First-principles data

| Compound | Symmetry | Case | Functional | Remark | Result |
|---|---|---|---|---|---|
| Al (aluminum) | Fm-3m, #225 | 1/2⟨110⟩ 60-degree dislocation, Burgers vector b = 1/2⟨110⟩, line direction ξ = ⟨110⟩, glide on (111), dipole supercell, d_core–core = 24 Å | r²SCAN on PBEsol geometries | not checked against measurements | line energy of the dislocation, sum of core energy and elastic strain energy 0.474 eV/Å |
| ZnS (zinc(II) sulfide) | F-43m, #216 | 60° perfect dislocation, Burgers vector 1/2⟨110⟩, line along ⟨110⟩, glide plane (111), core structure: glide set, with a 5/7 ring and a single period, dipole array with cores 19 Å apart | HSE06 on r²SCAN geometries | not checked against measurements | dislocation line energy (core + elastic), average of the S and Zn cores 1.053 eV/Å |
| GaAs (gallium(III) arsenide) | F-43m, #216 | 60° perfect dislocation, Burgers vector 1/2⟨110⟩, line along ⟨110⟩, glide plane (111), core structure: Ga core: glide set, with a 5/7 ring and a single period; As core: glide set, with a 5/7 ring and its core atoms paired along the line, dipole array with cores 20 Å apart | HSE06 on r²SCAN geometries | not checked against measurements | dislocation line energy (core + elastic), average of the As and Ga cores 0.983 eV/Å |
| Ge (germanium) | Fd-3m, #227 | screw-oriented perfect dislocation, b = 1/2⟨110⟩, line direction ⟨110⟩, lowest-energy core found, periodic dislocation dipole, core separation 20 Å | HSE06 on r²SCAN geometries | not checked against measurements; the cell has little or no gap, so it may not be converged; a split core, whose energy depends on the cell; the lowest core is split in two, so its energy depends on the cell | line energy of the dislocation, sum of core energy and elastic strain energy 0.740 eV/Å |
| GaSb (gallium antimonide) | F-43m, #216 | Shockley partial with its Burgers vector at 30° to the dislocation line, Burgers vector 1/6⟨112⟩, line along ⟨110⟩, glide plane (111), core structure: Ga core: glide set, with its core atoms paired along the line; Sb core: glide set, unreconstructed, dipole array with cores 21 Å apart | dielectric-dependent r²SCAN hybrid on r²SCAN geometries | not checked against measurements; the cell has little or no gap, so it may not be converged; an electronic state is unsure | total energy per unit length of dislocation line, E_core + E_el + E_SF, Ga/Sb core average 0.379 eV/Å |
| InN | P63mc | threading screw (c-type) dislocation, Burgers vector [0001], line along [0001], lowest core structure found, dipole array with cores 20 Å apart | LAK on r²SCAN geometries | not checked against measurements; the cell has little or no gap, so it may not be converged; a split core, whose energy depends on the cell | line energy of the dislocation, sum of core energy and elastic strain energy 2.370 eV/Å |
| C (carbon) | Fd-3m, #227 | 60° perfect dislocation, Burgers vector 1/2⟨110⟩, line along ⟨110⟩, glide plane (111), core structure: glide set, with a 5/7 ring and its core atoms paired along the line, dipole array with cores 12 Å apart | HSE06 on r²SCAN geometries | not checked against measurements | line energy of the dislocation, sum of core energy and elastic strain energy 3.812 eV/Å |
| AlN (aluminum nitride) | P6_3mc, #186 | threading edge dislocation (TED), Burgers vector 1/3⟨11-20⟩, line along [0001], glide plane (1-100), core structure: 4 ring, dipole array with cores 18 Å apart | dielectric-dependent r²SCAN hybrid on r²SCAN geometries | not checked against measurements | line energy of the dislocation, sum of core energy and elastic strain energy 2.816 eV/Å |
| GaP (gallium(III) phosphide) | F-43m, #216 | screw-oriented perfect dislocation, Burgers vector 1/2⟨110⟩, line along ⟨110⟩, core structure: shuffle set, in the middle of a six-membered ring, dipole array with cores 19 Å apart | HSE06 on r²SCAN geometries | not checked against measurements | line energy of the dislocation, sum of core energy and elastic strain energy 0.947 eV/Å |
| InP | F-43m | 30° Shockley partial, Burgers vector 1/6⟨112⟩, line along ⟨110⟩, glide plane (111), core structure: glide set, unreconstructed, dipole array with cores 20 Å apart | dielectric-dependent r²SCAN hybrid on r²SCAN geometries | not checked against measurements; the cell has little or no gap, so it may not be converged | total energy per unit length of dislocation line, E_core + E_el + E_SF, In/P core average 0.430 eV/Å |
| GaN (gallium(III) nitride) | P6_3mc, #186 | 90° basal-plane Shockley partial, Burgers vector b = 1/3⟨1-100⟩, dislocation line ∥ ⟨11-20⟩, glide plane (0001), most stable core found, periodic dipole array, core–core distance 15 Å | HSE06 on r²SCAN geometries | not checked against measurements; a split core, whose energy depends on the cell | total energy per unit length of dislocation line, E_core + E_el + E_SF, Ga/N core average 1.289 eV/Å |
| SiC (silicon carbide) | F-43m, #216 | screw-oriented perfect dislocation, b = 1/2⟨110⟩, line direction ⟨110⟩, lowest-energy core found, periodic dislocation dipole, core separation 15 Å | HSE06 on r²SCAN geometries | not checked against measurements; a split core, whose energy depends on the cell; the lowest core is split in two, so its energy depends on the cell | line energy of the dislocation, sum of core energy and elastic strain energy 1.920 eV/Å |